TiTaNb2 in #99 by DFT (PBEsol) -> ΔHf 0.03 eV atom⁻¹
Al in Fm-3m, +1% biaxial strain in the (110) plane by DFT (PBEsol) (remark: doubtful: the k-mesh, or the interpolation on it, may be too coarse) -> resistivity ρ at 300 K 2.4 micro-ohm cm [expt.: unstrained Al (Fm-3m): resistivity 2.8 μΩ cm (bulk value)]